Computed values

MgTiPt14 (P4/mmm) was studied in r²SCAN, where its mean Bader charge (Mg) equals 1.66 e, its mean Bader charge (Ti) equals 1.71 e and its mean Bader charge (Pt) equals -0.24 e. Within r²SCAN, Au14InSb (Amm2) is found to have a mean Bader charge (Au) of -0.10 e, a mean Bader charge (In) of 0.87 e and a mean Bader charge (Sb) of 0.57 e. Within r2SCAN+rVV10, monoclinic PaBa2K3Se6 (#12) is found to have a mean Bader charge (K) of 0.81 e, a mean Bader charge (Ba) of 1.43 e, a mean Bader charge (Pa) of 2.21 e and a mean Bader charge (Se) of -1.25 e. Ca4Mg3Zn (P4/mmm) was studied in r²SCAN, where its mean Bader charge (Ca) equals 1.22 e, its mean Bader charge (Mg) equals -1.11 e and its mean Bader charge (Zn) equals -1.56 e. Within r2SCAN+rVV10, rhombohedral CmSI (#166) is found to have a mean Bader charge (Cm) of 1.84 e, a mean Bader charge (S) of -1.21 e and a mean Bader charge (I) of -0.63 e. orthorhombic MgSc3C (#47) was studied in r²SCAN, where its mean Bader charge (Sc) equals 1.17 e, its mean Bader charge (Mg) equals -1.03 e and its mean Bader charge (C) equals -2.49 e. cubic Zn7Cu (#225) was studied in r²SCAN, where its mean Bader charge (Cu) equals -0.16 e and its mean Bader charge (Zn) equals 0.02 e. ZrTiSe4 (P2/m) was studied in r2SCAN+rVV10, where its mean Bader charge (Zr) equals 2.01 e, its mean Bader charge (Ti) equals 1.73 e and its mean Bader charge (Se) equals -0.93 e. Within r²SCAN, Ca5Mg2Al (Pbam) is found to have a mean Bader charge (Ca) of 1.16 e, a mean Bader charge (Mg) of -1.65 e and a mean Bader charge (Al) of -2.52 e. monoclinic Sc2OBr3 (#12) was studied in r2SCAN+rVV10, where its mean Bader charge (Sc) equals 1.81 e, its mean Bader charge (O) equals -1.45 e and its mean Bader charge (Br) equals -0.70 e. hexagonal PbAl3Ga2Ba5 (#187) was studied in r²SCAN, where its mean Bader charge (Ba) equals 1.08 e, its mean Bader charge (Ga) equals -1.52 e, its mean Bader charge (Al) equals -0.09 e and its mean Bader charge (Pb) equals -2.08 e. monoclinic AgBa2P2 (#12) was studied in r2SCAN+rVV10, where its mean Bader charge (Ba) equals 1.29 e, its mean Bader charge (Ag) equals -0.17 e and its mean Bader charge (P) equals -1.21 e. monoclinic potassium hexachloromolybdate(III) (#14) was studied in r2SCAN+U+rVV10, where its mean Bader charge (K) equals 0.87 e, its mean Bader charge (Mo) equals 1.75 e and its mean Bader charge (Cl) equals -0.73 e. Within r²SCAN, trigonal CrEuTeO6 (#163) is found to have a mean Bader charge (Eu) of 2.14 e, a mean Bader charge (Cr) of 1.92 e, a mean Bader charge (Te) of 3.42 e and a mean Bader charge (O) of -1.25 e. monoclinic HgRb2TeS (#11) was studied in r2SCAN+rVV10, where its mean Bader charge (Rb) equals 0.80 e, its mean Bader charge (Hg) equals 0.15 e, its mean Bader charge (Te) equals -0.70 e and its mean Bader charge (S) equals -1.05 e. Li3CuNp2S6 (C2/m) was studied in r²SCAN, where its mean Bader charge (Li) equals 0.91 e, its mean Bader charge (Cu) equals 0.64 e, its mean Bader charge (Np) equals 2.02 e and its mean Bader charge (S) equals -1.23 e. Within r2SCAN+rVV10, triclinic RbO2F2 (#2) is found to have a mean Bader charge (Rb) of 0.90 e, a mean Bader charge (O) of 0.19 e and a mean Bader charge (F) of -0.64 e. Within r²SCAN, monoclinic IrRu2 (#8) is found to have a mean Bader charge (Ru) of 0.14 e and a mean Bader charge (Ir) of -0.28 e. hexagonal AlFe3Sc2 (#194) was studied in r²SCAN, where its mean Bader charge (Sc) equals 1.43 e, its mean Bader charge (Fe) equals -1.06 e and its mean Bader charge (Al) equals 0.32 e. cubic thallium hafnium chloride (#225) was studied in r2SCAN+rVV10, where its mean Bader charge (Tl) equals 0.81 e, its mean Bader charge (Hf) equals 2.49 e and its mean Bader charge (Cl) equals -0.68 e. monoclinic ScTmO2Se (#11) was studied in r²SCAN, where its mean Bader charge (Tm) equals 2.11 e, its mean Bader charge (Sc) equals 2.03 e, its mean Bader charge (O) equals -1.38 e and its mean Bader charge (Se) equals -1.38 e. Within r²SCAN, orthorhombic Ga4RhRu3 (#47) is found to have a mean Bader charge (Ru) of -0.58 e, a mean Bader charge (Rh) of -0.66 e and a mean Bader charge (Ga) of 0.60 e. monoclinic Al2MnCoBa2F14 (#15) was studied in r2SCAN+U, where its mean Bader charge (Ba) equals 1.77 e, its mean Bader charge (Co) equals 1.57 e, its mean Bader charge (Mn) equals 1.68 e, its mean Bader charge (Al) equals 2.63 e and its mean Bader charge (F) equals -0.86 e. Within r²SCAN, monoclinic CoTm2Ge2 (#12) is found to have a mean Bader charge (Tm) of 1.53 e, a mean Bader charge (Co) of -0.74 e and a mean Bader charge (Ge) of -1.16 e. NdNi4Cd (F-43m) was studied in r²SCAN, where its mean Bader charge (Nd) equals 1.39 e, its mean Bader charge (Ni) equals -0.37 e and its mean Bader charge (Cd) equals 0.10 e. tetragonal PdTiHf (#129) was studied in r²SCAN, where its mean Bader charge (Ti) equals 0.83 e and its mean Bader charge (Pd) equals -1.51 e. cubic Ga8Cu3V2 (#220) was studied in r²SCAN, where its mean Bader charge (V) equals 0.77 e, its mean Bader charge (Cu) equals -0.25 e and its mean Bader charge (Ga) equals -0.10 e. monoclinic WP4O12 (#15) was studied in r2SCAN+U, where its mean Bader charge (W) equals 2.72 e, its mean Bader charge (P) equals 3.89 e and its mean Bader charge (O) equals -1.52 e. Within r²SCAN, tetragonal Ga4IrNi3La2 (#115) is found to have a mean Bader charge (La) of 1.54 e, a mean Bader charge (Ni) of -0.59 e, a mean Bader charge (Ir) of -1.22 e and a mean Bader charge (Ga) of -0.02 e. tetragonal SnGaAu2Sr (#129) was studied in r²SCAN, where its mean Bader charge (Sr) equals 1.46 e, its mean Bader charge (Au) equals -1.03 e, its mean Bader charge (Ga) equals 0.41 e and its mean Bader charge (Sn) equals 0.19 e. Within r²SCAN, monoclinic TiHf4Sc (#5) is found to have a mean Bader charge (Sc) of 1.23 e, a mean Bader charge (Hf) of -0.42 e and a mean Bader charge (Ti) of 0.44 e. rhombohedral Sc8OSe4S3 (#166) was studied in r²SCAN, where its mean Bader charge (Sc) equals 1.59 e, its mean Bader charge (O) equals -1.61 e, its mean Bader charge (Se) equals -1.44 e and its mean Bader charge (S) equals -1.78 e.